an O vacancy near the interface of HfO2/SiO2 on Si(001) (model 2) (0.8 Å into the amorphous SiO2 from interface 1, the upper (001) face of Si against SiO2) was studied in r2SCAN (remark: one site in one model; one charge is only metastable; the same calculation in HSE06 missed its lab check), where its transition level above valence band of Si (+2/0) equals -1.61 eV. Within HSE06, the N_Si point defect near the Si3N4/Si(001) interface (4.3 Å into the Si from interface 1) (remark: one site in one model; this method missed its lab check) is found to have a transition level above valence band of Si (+1/-1) of 1.01 eV. Within HSE06, a Si vacancy near the interface of nitrided SiO2 on Si(110) (2.7 Å into the Si from interface 1, at a site bonded to 4 Si) (remark: one site in one model; one charge is only metastable; a nearby site is lower; a lower state of another sort isn't counted; this method missed its lab check) is found to have a transition level above valence band of Si (-1/-2) of 1.15 eV, a transition level below conduction band of Si (-1/-2) of -0.03 eV, a transition level above valence band of amorphous SiO2 (-1/-2) of 4.63 eV and a transition level below conduction band of amorphous SiO2 (-1/-2) of 2.84 eV. Within HISS, the Hf_Si point defect near the HfO2/Si(001) interface (0.4 Å into the amorphous HfO2 from interface 2, the lower (001) face of Si against HfO2, at a site bonded to 2 O + 2 Si) (remark: one site in one model; one charge is only metastable; includes a wider rearrangement of the stack; the same calculation in HSE06 missed its lab check) is found to have a transition level above valence band of Si (0/-1) of 1.88 eV.